A phosphorus dopant on a sulfur site in AuDyS2 in R-3m, #166 was studied in r²SCAN, against HSE06's band edges (remark: 4f levels left out), where its dopant acceptor level above the valence-band top equals 1.01 eV and its defect's deepest level, from the nearer band edge equals 1.01 eV. Within a hydrogen-like model (on r²SCAN's band mass), Be on Al's site in T2-MgAl2C2 in P-3m1 (remark: a hydrogen-like estimate) is found to have a dopant acceptor level above the valence-band top of 0.02 eV and a defect's deepest level, from the nearer band edge of 0.02 eV. Within r²SCAN+rVV10, against HSE06's band edges, a calcium dopant on a neodymium site in BaNd2O5Pd in P4/mbm, #127 (remark: 4f levels left out) is found to have a dopant acceptor level above the valence-band top of 0.69 eV and a defect's deepest level, from the nearer band edge of 0.69 eV. An antimony dopant on a tellurium site in CuIO4Te2 in Pca21, #29 was studied in a hydrogen-like model (on r²SCAN+rVV10's band mass) (remark: a hydrogen-like estimate), where its dopant acceptor level above the valence-band top equals 0.14 eV and its defect's deepest level, from the nearer band edge equals 0.14 eV. A cesium dopant on a barium site in baria (BaO) in P63/mmc, #194 was studied in r²SCAN, against HSE06's band edges, where its dopant acceptor level above the valence-band top equals 0.46 eV and its defect's deepest level, from the nearer band edge equals 0.46 eV. P on S's site in TlDyS2 in R-3m was studied in a hydrogen-like model (on r²SCAN's band mass) (remark: a hydrogen-like estimate; 4f levels left out), where its dopant acceptor level above the valence-band top equals 0.01 eV and its defect's deepest level, from the nearer band edge equals 0.01 eV. An arsenic dopant on a selenium site in BeSe4Zn3 in I-42m, #121 was studied in r²SCAN+rVV10, against HSE06's band edges, where its dopant acceptor level above the valence-band top equals 0.94 eV and its defect's deepest level, from the nearer band edge equals 0.94 eV. Within r²SCAN, against HSE06's band edges, an arsenic dopant on a selenium site in chalcopyrite BCuSe2 in I-42d, #122 is found to have a dopant acceptor level above the valence-band top of 0.80 eV and a defect's deepest level, from the nearer band edge of 0.80 eV. A magnesium dopant on a scandium site in O9Sc4Sr3 in R3, #146 was studied in r²SCAN, against HSE06's band edges, where its dopant acceptor level above the valence-band top equals 0.92 eV and its defect's deepest level, from the nearer band edge equals 0.92 eV. Within r²SCAN+rVV10, against HSE06's band edges, a boron dopant on a carbon site in AlCKS6Si3 in R3m, #160 is found to have a dopant acceptor level above the valence-band top of 0.59 eV and a defect's deepest level, from the nearer band edge of 0.59 eV. K on Ba's site in Ba2PtHfO6 in Fm-3m was studied in r²SCAN+rVV10, against HSE06's band edges, where its dopant acceptor level above the valence-band top equals 0.44 eV and its defect's deepest level, from the nearer band edge equals 0.44 eV. A lithium dopant on a magnesium site in ordered Mg0.5Cd0.5Te in I-42d, #122 was studied in r²SCAN+rVV10, against HSE06's band edges, where its dopant acceptor level above the valence-band top equals 0.36 eV and its defect's deepest level, from the nearer band edge equals 0.36 eV.